DFT results

We ran B3LYP-D4/C-PCM on INT2 for cleavage of the Ti-O bond of the TiO2 model cluster Ti(OH)F2-OTi(OH)3 by HF plus H3O⁺ in aqueous solution (3 further explicit waters, etchant at 1 mol/L, its parts already together, a path on which the metal first binds the new group; at this point: with the bond whole and a new group other than water on the metal) and found that its Ti–O distance to the leaving group is 2.053 Å.